Calculated properties

bare GaAs(110), N atom (bonded to 2 C and Hf, and to Ga of the surface) of intact adsorbed HfCp(NMe2)3, coverage 0.74 per nm²
functional: HSE06 ΔSCF on r2SCAN+rVV10 geometries
remark: its lab check passed, but had no case like this
N 1s binding energy (referenced to the vacuum level of the adsorbate-free surface, calibrated to one measured line): 403.51 eV

Mo substituting for Al at the Σ3 (111)[11̄0] symmetric tilt grain boundary in CsCl-type NiAl, 7.04 solute atoms per nm²
functional: PBEsol + Landauer transport
remark: the same calculation in r2SCAN missed its lab check on pure metals' clean boundaries; may not be converged
additional specific resistance due to the solute: 0.783 fΩ m²
specific resistance (resistance × area): 1.46 fΩ m²
average electron reflection coefficient: 61.3 %
area-normalized Landauer conductance: 0.4190 ×10¹⁵ S/m²

clean (110) InP, reaction Ga(C2H5)3(g) → Ga(C2H5)2* + C2H5* (dissociative adsorption; Ga(C2H5)2 goes to the P atom and C2H5 to the In atom) at two bonded surface atoms (bare In and bare P), 1.47 nm² cell
functional: RPBE//r2SCAN+rVV10
remark: r2SCAN+rVV10 missed its lab check on barriers; a higher saddle may lie on the way
intrinsic activation energy (adsorbed state to transition state): 0.33 eV
transition-state energy relative to the separated reactants: 0.39 eV
ΔE‡_rev: 0.55 eV

clean Ru(0001), band of the Ru-O stretch of O bonded to C and Ru (one mode per cell) at the reacting site after the step CoCp(CO)2 → Co(C5H5)(CO)* + CO*, 1.0 nm² cell
functional: r2SCAN+rVV10
remark: not checked against measurements; the product may have lower forms
absolute IR intensity A per cell (E-field perpendicular to the surface): 0.0 km/mol

(111) face of silicon with one OH grafted onto each outermost silicon atom, band of the Si-O stretch of O bonded to Hf and Si (mixed with the bend of OH bonded to Si; one mode per cell) at the reacting site after the step O-H* + HfCl4 → O-HfCl3* + HCl, 1.2 nm² cell
functional: DFT (PBEsol)
remark: not checked against measurements; an idealized termination; the product may have lower forms
absolute IR intensity A per cell (E-field perpendicular to the surface): 170 km/mol

Pca2₁ HfO₂ with 6.25% Sc on cation sites, compensated by vacancies on 1.56% of O sites, (111) film at +2% biaxial strain, one quasi-random Hf30Sc2O63 cell, uniform polarization reversal through the tetragonal structure
functional: DFT (LDA)
remark: not checked against measurements
polarisation switching barrier: 50.5 meV per formula unit
energy of the switched state relative to the initial state, with the dopant sites unchanged: 7.6 meV per formula unit
half the switched polarization along c: 48.5 μC/cm2

β-Si₃N₄(0001) with a mixed termination of 6.0 NH₂ nm⁻² and 6.0 NH nm⁻², etch step (*N)2SiF2 + HCl(g) + NH3(g) → (*N)SiClF2 + *NH + NH3(g) (HCl breaking the Si-N back bond, with NH3 as the proton's relay; once the site has reacted with 1 HF; the site also has a dative bond to *NH2), 1.50 nm² cell
functional: r2SCAN+rVV10
remark: not checked against measurements; other bonds change too
reaction energy ΔE_r (free reactants → free products): -0.59 eV
reaction energy E_rxn (separated reactants to separated products, best of the sites sampled): -1.04 eV
ΔE (separated reactants → adsorbed products): -0.59 eV

first intermediate in the aqueous cleavage of the B-O bond of B(OH)2-OSi(OH)3 (a cluster model of borosilicate glass) by H3PO4, 4 further explicit waters, etchant at 1 mol/L, associative path; at this point: adduct
functional: B3LYP-D4/C-PCM
internuclear distance of the scissile B–O bond to the leaving group: 1.449 Å